DFT results

Q: What does vdW-DF2 give for WMnAs (P4/nmm, tetragonal) (remark: not the ground state; doubtful: it includes the strain energy of another functional's geometry)?
A: The E_form is 0.38 eV atom⁻¹.

Q: What does r²SCAN+D3(BJ) give for CaAu2GeS2Se2 (C2) (-2.4% biaxial strain in the (100) plane)?
A: The mean atomic volume is 24.2 Å^3/atom.

Q: What does r²SCAN give for Ti5Al (Cmmm) (-1.6% biaxial strain in the (001) plane) (remark: doubtful: the average over energy may be far from the value at the Fermi level itself, and can even change the other way)?
A: The DOS within ~0.2 eV of E_F is 1.192 states/eV per atom.

Q: What does r²SCAN give for CaNiO₂ (P4/mmm, tetragonal) (at 4 GPa) (remark: doubtful)?
A: The average Fermi velocity is 2.335 10⁵ m/s, the electron spin polarization in an energy window around E_F is -57.89 % and the largest on-site spin moment is 0.411 Bohr magnetons.

Task: estimate the r²SCAN result for Ir₃Al (I4/mcm, tetragonal).
Answer: DOS within ~0.4 eV of E_F 0.725 states/eV per atom

Q: What does r²SCAN+D3(BJ) give for Pd₃TaTeSe₇ (Pm, monoclinic) (+2.4% uniaxial strain along [001])?
A: The DOS within ~0.4 eV of E_F is 0.364 states/eV per atom.

Task: estimate the r²SCAN result for NaAgTa₂N₄ (P1, triclinic).
Answer: mean atomic volume 15.2 Å^3/atom

Q: What does optB86b-vdW give for HfCo₅ (F4̄3m, cubic)?
A: The mean atomic volume is 12.2 Å^3/atom.

Q: What does HSEsol give for C₁₈H₈B₂N₄O₄ (P1̄, triclinic)?
A: The electron effective mass m* is 2.40 mₑ.

Task: estimate the HSE06 result for ordered In₀.₂₅Ga₀.₇₅P (P3m1, trigonal) (-1% biaxial strain in the (10-10) plane).
Answer: calculated VBM–CBM gap 1.66 eV

Task: estimate the r²SCAN+rVV10 result for SnW₂O₈ (P3̄m1, trigonal).
Answer: hole effective mass m_h* harmonically averaged over directions 2.717 mₑ

Task: estimate the HSE06 result for Mg2CdSe3 (C2/m).
Answer: calculated minimum direct energy gap 1.696 eV

Task: estimate the PBEsol result for Cu₄Hg₂SiGeS₄Se₄ (P1, triclinic) (-1.6% biaxial strain in the (010) plane).
Answer: mean atomic volume 20.4 Å^3/atom

Q: What does PET-OMat-S (machine-learned potential) give for magnesium pyrosulfate (MgS₂O₇) (P1̄, triclinic)?
A: The mean atomic volume is 14.2 Å^3/atom.

Task: estimate the WC result for Ti2Ni4ZnAl (P-3m1).
Answer: DOS within ~0.2 eV of E_F 0.804 states/eV per atom

Task: estimate the r²SCAN+rVV10 result for TiMo₃S₂Te₆ (P3m1, trigonal).
Answer: a-axis length 3.480 Å, c-axis length 27.42 Å, density 6.730 g/cm3 and average nearest-neighbor distance 2.638 Å